Simulation summary

Q: What does hybrid DFT (HSE06) give for substitutional Re in cubic diamond (C)?
A: The d_min(Re–C), q = +1 is 1.83 angstrom, the off-center displacement of Re (charge state +1) is 0.04 angstrom, the d_min(Re–C), q = 0 is 1.83 angstrom, the off-center displacement of Re (charge state 0) is 0.02 angstrom, the d_min(Re–C), q = -1 is 1.83 angstrom and the off-center displacement of Re (charge state -1) is 0.01 angstrom.

Q: What does DFT (r2SCAN) give for Re incorporated on the Si sublattice in 3C-SiC (No. 216)?
A: The d_min(Re–C), q = 0 is 1.98 angstrom and the off-center displacement of Re (charge state 0) is 0.08 angstrom.